lithium fluoride (LiF) | DFT-LDA | net magnetization: 0.00 μB/atom
rhombohedral CdNi4O8 [#166] | r2SCAN+U | net magnetization: 0.00 μB/atom
BaCuP [P63/mmc] | r2SCAN meta-GGA | net magnetization: 0.00 μB/atom
tetragonal Mn2Fe2Ir4B [#123] | r2SCAN meta-GGA | net magnetization: 0.00 μB/atom
orthorhombic CdMnVO4 [#74] | r2SCAN+U | net magnetization: 0.86 μB/atom
tetragonal Cs4Au2O [#139] | r2SCAN+rVV10 | net magnetization: 0.00 μB/atom
tetragonal MgNi4P2 [#136] | r2SCAN meta-GGA | net magnetization: 0.00 μB/atom
tetragonal La7Ni2B4C7 [#139] | r2SCAN meta-GGA | net magnetization: 0.01 μB/atom
cubic Cr3RhN [#221] | DFT (PBE) | net magnetization: 0.15 μB/atom
tetragonal CaCuSeF [#129] | r2SCAN meta-GGA | net magnetization: 0.00 μB/atom
trigonal BaPb2Cl6 [#143] | r2SCAN+rVV10 | net magnetization: 0.00 μB/atom
tetragonal Rh2MoO6 [#136] | DFT (PBE) | net magnetization: 0.02 μB/atom